First-principles data

Q: What does r2SCAN meta-GGA give for ScZrIn (P63/mmc)?
A: The largest spin moment within a sphere is 0.73 μB and the best other order less best altermagnet is -42 meV per magnetic atom.

Q: What does r²SCAN+U give for BaV$_{3}$(BO$_{3}$)$_{4}$ (P1)?
A: The elastic constant (C24) is -25.0 GPa, the elastic constant (C25) is -9.4 GPa, the elastic constant (C26) is -34.8 GPa, the elastic constant (C34) is -37.6 GPa, the elastic constant (C35) is -32.9 GPa and the elastic constant (C36) is 8.4 GPa.

Task: estimate the r2SCAN meta-GGA result for Zn$_{5}$Al$_{4}$ (I4/mmm).
Answer: permittivity at 633 nm (ε1) -18 and permittivity at 633 nm (ε2) 23

Q: What does r²SCAN+rVV10 give for YScSe$_{3}$ (C2)?
A: The electron effective mass is 0.43 m_e.